Simulation summary

Within r2SCAN, PrRu3B2 [P6/mmm, no. 191] is found to have a V_zz(Ru) of 6.41 ×10²¹ V/m², an EFG asymmetry (Ru) of 0.99, a Ru quadrupolar coupling constant C_Q (absolute value) of 71.2 MHz, a frequency of the uppermost Ru NQR line of 18.9 MHz, a V_zz(B) of -0.13 ×10²¹ V/m² and an EFG asymmetry (B) of 0.00.